Simulation summary

r²SCAN gives orthorhombic Al3Ir2NiZrSc2 in Amm2 an E_f of -0.89 eV per atom.

r2SCAN+rVV10 gives monoclinic Th3BSe2 in C2/m an E_f of -1.36 eV per atom.

r²SCAN predicts that triclinic InKAs2O7 in P-1 has an E_f of -1.67 eV per atom.

r2SCAN+rVV10 gives triclinic UAu2I8 in P-1 an E_f of -0.47 eV per atom.

r²SCAN predicts that monoclinic IrYb2LiO6 in P21/c has an E_f of -2.38 eV per atom.

r²SCAN predicts that triclinic KIrHF6 in P1 has an E_f of -2.02 eV per atom.

r²SCAN gives CaScP in I4/mmm an E_f of -1.11 eV per atom.

r²SCAN gives monoclinic Pt8PdFe2 in C2/m an E_f of -0.21 eV per atom.

r²SCAN gives monoclinic RuLi2Na3O6 in C2/m an E_f of -1.55 eV per atom.

r²SCAN predicts that orthorhombic Al6IrRh5 in Cmmm has an E_f of -1.15 eV per atom.

r²SCAN gives Sc2Mo in C2/m an E_f of 0.06 eV per atom.

r2SCAN+rVV10 gives monoclinic Cu2RbFrPo2 in Cm an E_f of -0.51 eV per atom.

r2SCAN+U predicts that trigonal CoNiHgF6 in P-31c has an E_f of -2.07 eV per atom.

r2SCAN+rVV10 gives C5H6Br2N2 in Cmce an E_f of -0.15 eV per atom.

r2SCAN+rVV10 gives tetragonal Rb2SCl4 in I4/mmm an E_f of -1.41 eV per atom.

r²SCAN predicts that La4Pd3Al in Pmm2 has an E_f of -0.70 eV per atom.